Computed values

compound & symmetry & method & result \\
\hline
cubic Ba₂NbMoO₆ & Fm-3m & r²SCAN & density 6.76 g/cm³ \\
trigonal NaBaBiF₆ & P3 & r²SCAN & volume 15 Å³ per atom \\